Crystal & Symmetry & Case & Theory & Energy of substitution [eV] \\
\hline
SrMg4Pd2 & P42/mnm & Ni substituting for Pd, 1 in 8 & HSE06 & 1.70 \\